Calculated properties

Crystal	Space group	System	Method	Remark	Result
an adlayer of atomic Cl on Si-terminated TaSi2(10-12)	-	1.53 nm² cell	rev-vdW-DF2	the surface itself rearranges	Φ at 7.9 adsorbates per nm² 5.36 eV; average Bader charge per adsorbate at a coverage of 7.9 nm⁻² -0.68 e; Φ at 11.1 adsorbates per nm² 5.61 eV; average Bader charge per adsorbate at a coverage of 11.1 nm⁻² -0.67 e
T-phase (P42/nmc) HfO$_2$ (001) film with 2 layers of metal ions and vacuum on both sides	-	reference cell for hkl: 3.6 × 3.6 × 5.2 Å, adsorbate loading per face: 2 H$_2$O per 25 Å²	one-shot HSE06 on r2SCAN+rVV10 orbitals and geometries	not checked against measurements; the film left that phase as it relaxed, and what it became depends on the search	surface excess energy per unit area relative to the parent crystal and gaseous H$_2$O at 0 K, averaged over both sides -0.075 J/m2; formation energy relative to monoclinic P21/c bulk and gas-phase H$_2$O at 0 K 96.1 meV per cation
OC(O)CC(O)CFO adsorbed on Cu(111)	-	-	r2SCAN+rVV10//rev-vdW-DF2	the same calculation in rev-vdW-DF2 missed its lab check; some starts fell apart, so it may be short-lived	formation energy referenced to gas-phase H$_2$O, CH$_4$, HF and H$_2$ 8.83 eV
tetragonal (P42/nmc) Hf0.5Zr0.5O2 with Gd on 6.25% of the cation sites, Ce on 3.12% of the cation sites and compensating vacancies on 1.56% of the O sites	-	stress-free, one quasi-random Zr15Hf14Gd2CeO63 cell	r²SCAN	not checked against measurements; the tetragonal cell is distorted, and is tetragonal only on average	mean optical dielectric constant 4.93
nitrided SiO2 on 4H-SiC(11-20)	-	C atom (bonded to 1 H at 1.08 Å and 3 Si at 1.86 to 1.87 Å; bonded to the added H; 3.9 Å into the 4H-SiC from the interface) at a Si vacancy with added 4 H (charge 0; 1.9 Å into the 4H-SiC from the interface) in a stack	PBEsol ΔSCF on HSE06 geometries	atoms' shifts narrowly missed their lab check; one small model of the interface	ΔE$_B$(C 1s) relative to the mean E$_B$ inside the 4H-SiC without the defect -0.08 eV; ΔE$_{init}$(C 1s) relative to the mean binding energy inside defect-free 4H-SiC -0.36 eV; screening term in ΔE$_B$(C 1s), with the mean line inside the defect-free 4H-SiC taken as zero 0.28 eV
Si(100)-(2×1), with one H on each dimer atom	-	N atom (in FN; bonded to F, and to 2 Si of the surface) of reacted NF3 (split into FN (on Si) and 2 × F (on Si)), coverage 0.85 per nm²	r2SCAN+rVV10	other products may be lower	N–F bond length 1.47 Å; closest N–Si contact distance to the surface 1.73 Å; length of the longest bond from nitrogen to surface silicon 1.77 Å; height relative to the topmost heavy atom of the surface before adsorption 0.2 Å
β-carborundum	-	W$_{\mathrm{C}}$ center	r2SCAN with HSE06 band edges	spin-orbit coupling matters here, and is left out; less sure for a partly filled d or f shell; a charge may not be stable; an unsure finite-size correction	(+4/+2) CTL above the VBM 0.02 eV; (+4/+2) CTL below the CBM 2.20 eV
aqueous cleavage of the Si-O bond of Si(OH)3-OAl(OH)3⁻ (a cluster model of a silicate of Al) by OH⁻	-	with 3 extra explicit water molecules and 1 M etchant, via an associative route	ωB97M-V/C-PCM//B3LYP-D4	this method missed its lab check; the change with temperature is unreliable; continuum solvation is poor at so high a charge; the metal has fewer neighbors than in many solids, so may react far more easily than its film; the metal may hold too few waters; forms with a further bridge, which can be much lower, were left out	log10 of the per-bond transition state theory rate in s⁻¹ at 80 °C in 1 M etchant 0.2
the gas-phase dissociative electron attachment e⁻ + Mo(MeCp)(CO) → Mo(MeCp)⁻ + CO	-	-	PBE0-D3(BJ)//ωB97X-D3(BJ)	not checked against measurements; a ground state's spin is unsure	thermodynamic energy threshold E$_{thr}$ at 0 K 1.48 eV
orthorhombic ruthenium diboride	-	-	optB88-vdW//rev-vdW-DF2	not checked against measurements; has imaginary modes	formation energy -0.2 eV/atom
alpha-GeSe	Pnma	As on Se's site	HSE	may be too deep; not checked against measurements	(0/-1) CTL above the VBM 0.16 eV; (0/-1) CTL below the CBM 1.21 eV
Al–Y co-doped polar o-phase Hf$_{0.5}$Zr$_{0.5}$O$_2$ (Pca2_1) with Al on 6.25% and Y on 6.25% of cation sites, compensated by vacancies on 3.12% of O sites	-	fully relaxed, one Hf$_{14}$Zr$_{14}$Al$_2$Y$_2$O$_{62}$ special quasirandom structure (SQS), single-domain, x_1 along the long axis and x_3 along P, with P referenced to fluorite	HSE	not checked against measurements	elastic constant C$_{44}$ 58 GPa; elastic constant C$_{55}$ 46 GPa; elastic constant C$_{66}$ 83 GPa